Q: What does HSE12 give for Pb4CdSe2STe2 (Cm) (remark: doubtful: it includes the strain energy of another functional's geometry)?
A: The energy of mixing from Pb4CdSe3Te2 and Pb4CdS3Te2 in the R-3m structure is 0.799 meV/atom.